Calculated properties

Formula; Space group; Method; Result; measured
Lu2(CN2)3; R32; r2SCAN meta-GGA; "mass density 4.68 g cm⁻³; energy relative to competing phases 47 meV atom⁻¹; cohesive energy Ec 6.35 eV atom⁻¹"; -
TlAs4O6F; P1; rev-vdW-DF2; "mass density 4.45 g cm⁻³; energy relative to competing phases 52 meV atom⁻¹"; -
BaMg5P4; P2/c; r²SCAN+rVV10; "mass density 2.82 g cm⁻³; energy relative to competing phases 77 meV atom⁻¹; cohesive energy Ec 3.44 eV atom⁻¹"; -
MnTa3S6; P6322, #182; r²SCAN+rVV10; "mass density 7.29 g cm⁻³; energy relative to competing phases -34 meV atom⁻¹; cohesive energy Ec 5.99 eV atom⁻¹; Fermi-level density of states 0.27 per eV per atom"; -
NaBaBi; P63mc, #186; DFT (PBE); "mass density 5.49 g cm⁻³; energy relative to competing phases 43 meV atom⁻¹; cohesive energy Ec 2.58 eV atom⁻¹"; -
AlTaO4; I41/amd, #141; DFT (PBE); "mass density 6.94 g cm⁻³; energy relative to competing phases 112 meV atom⁻¹; cohesive energy Ec 6.82 eV atom⁻¹"; AlTaO4 (alumotantite, Pbcn): density 7.47 g/cm³
berlinite AlPO4; -; DFT (PBE); "mass density 2.45 g cm⁻³; energy relative to competing phases 9 meV atom⁻¹; cohesive energy Ec 5.85 eV atom⁻¹"; density 2.59 g/cm³ (hexagonal, 298 K)
Cs4O(CO3); Cmc21, #36; r2SCAN meta-GGA; "mass density 4.30 g cm⁻³; energy relative to competing phases 44 meV atom⁻¹; cohesive energy Ec 3.99 eV atom⁻¹"; -
Cs2AcBr5; P21/m; r²SCAN+rVV10; "mass density 4.31 g cm⁻³; energy relative to competing phases 56 meV atom⁻¹; cohesive energy Ec 3.80 eV atom⁻¹"; -
AgRhP2S6; P-31c, #163; r²SCAN+rVV10; "mass density 3.83 g cm⁻³; cohesive energy Ec 3.81 eV atom⁻¹"; -
Os2MnSb; Fm-3m, #225; r2SCAN meta-GGA; "mass density 15.22 g cm⁻³; energy relative to competing phases 319 meV atom⁻¹; cohesive energy Ec 5.30 eV atom⁻¹; Fermi-level density of states 0.39 per eV per atom"; -
LaFeO2; R-3m, #166; r²SCAN+U; mass density 5.19 g cm⁻³; -